DFT results

r2SCAN+rVV10 predicts that a single gold adatom on the fluorine-terminated (111) surface of silicon (one fluorine atom per top-layer atom) (remark: this method missed its lab check on barriers; the adatom is metastable, as it's lower once it enters or rearranges the surface; it may sink or react before it hops; may depend on the cell and k-mesh; an idealized termination) has a hopping diffusion barrier in the easiest direction of 0.045 eV.

RPBE predicts that a single Mo atom adsorbed on Pt(111) at a biaxial strain of −3% (remark: not checked against measurements; functionals disagree on its spin) has a hopping diffusion barrier in the easiest direction of 0.133 eV.

PBEsol predicts that a tungsten adatom on zinc (0001) (remark: the same calculation in r2SCAN+rVV10 missed its lab check on barriers) has a hopping diffusion barrier in the easiest direction of 1.090 eV.

RPBE predicts that a niobium adatom on nickel (111) (remark: the same calculation in r2SCAN+rVV10 missed its lab check on barriers) has a hopping diffusion barrier in the easiest direction of 0.109 eV.

r2SCAN+rVV10 predicts that a single Ge adatom on 1L-WS<sub>2</sub> (remark: this method missed its lab check on barriers) has a hopping diffusion barrier in the easiest direction of 0.429 eV.

r2SCAN+rVV10 gives a lone Co adatom on the Ge-alloyed Ru(0001) surface, with Ge in 25% of top-layer sites (remark: not checked against measurements; the slab's magnetism may be an artefact; the added element's arrangement is assumed) a hopping diffusion barrier in the easiest direction of 0.307 eV and a barrier for exchange with a surface atom of 1.029 eV.

PBEsol predicts that a single Na adatom on Au(100) (remark: the same calculation in r2SCAN+rVV10 missed its lab check on barriers) has a hopping diffusion barrier in the easiest direction of 0.191 eV and a barrier for exchange with a surface atom of 0.809 eV.

r2SCAN+rVV10 gives an isolated Pd adatom on the fully condensed, siloxane-capped α-quartz SiO<sub>2</sub>(0001) surface (remark: this method missed its lab check on barriers) a hopping diffusion barrier in the easiest direction of 0.036 eV.

rev-vdW-DF2 gives an individual Cl atom on an uncovered InAs(110) substrate (remark: the same calculation in r2SCAN+rVV10 missed its lab check on barriers) a hopping diffusion barrier in the easiest direction of 0.282 eV and a hopping diffusion barrier in the second easiest direction of 0.933 eV.

PBEsol gives a single Nb adatom on Ir(111) (remark: the same calculation in r2SCAN+rVV10 missed its lab check on barriers) a hopping diffusion barrier in the easiest direction of 0.514 eV.

PBEsol predicts that a tantalum adatom on palladium (111) (remark: the same calculation in r2SCAN+rVV10 missed its lab check on barriers) has a hopping diffusion barrier in the easiest direction of 0.078 eV.

PBEsol predicts that a single Y adatom on 1L-MoTe<sub>2</sub> (remark: the same calculation in r2SCAN+rVV10 missed its lab check on barriers; a closer site of lower spin may have been missed) has a hopping diffusion barrier in the easiest direction of 0.492 eV.

HSE06//r2SCAN+rVV10 gives a single P adatom on monolayer 1T-PtSe2 (remark: the same calculation in r2SCAN+rVV10 missed its lab check on barriers; the adatom is metastable, as it's lower once it enters or rearranges the surface; it may sink or react before it hops) a hopping diffusion barrier in the easiest direction of 1.181 eV.

r2SCAN+rVV10 gives V/1T-HfS<sub>2</sub> monolayer (single adatom) (remark: this method missed its lab check on barriers; relaxed in another spin state, of nearly the same energy; may depend on the cell and k-mesh) a hopping diffusion barrier in the easiest direction of 0.751 eV.

RPBE gives a bismuth adatom on copper (100) (remark: the same calculation in r2SCAN+rVV10 missed its lab check on barriers) a hopping diffusion barrier in the easiest direction of 0.499 eV and a barrier for exchange with a surface atom of 0.861 eV.

rev-vdW-DF2 gives a single Na atom adsorbed on the bare (-111) surface of monoclinic ZrO<sub>2</sub> (remark: the same calculation in r2SCAN+rVV10 missed its lab check on barriers) a hopping diffusion barrier in the easiest direction of 0.425 eV and a hopping diffusion barrier in the second easiest direction of 0.492 eV.